- Ti2N (P42/mnm), Cl migration by the interstitial mechanism, at rest Cl takes a site of N and pushes that atom out, at the highest saddle for diffusion along [001], Cl next to 8 Ti and 4 N: r²SCAN nearest Cl–Ti separation 2.26 Å, nearest Cl–N separation 2.67 Å, distance between the Cl atom and the closest Ti site of the perfect lattice 1.93 Å, site-to-site distance d for the Cl jump 1.51 Å